1. LiNb2O5 (space group No. 63): HSE06, on the structure from r2SCANh optical dielectric constant ε_∞ calculated with HSE06 13.57
2. CdGaAsS (space group No. 31): HSE06, on the structure from r2SCAN+rVV10 optical dielectric constant ε_∞ calculated with HSE06 7.54